compound & symmetry & method & result \\
\hline
Ba$_{3}$Si$_{2}$Te$_{2}$ & P2/c, monoclinic & r2SCAN+rVV10 & calculated band-gap energy 1.20 eV \\
ordered Hf$_{0.8}$Ti$_{0.2}$N (310) & I4/m, tetragonal & r2SCAN & work function Φ 2.17 eV \\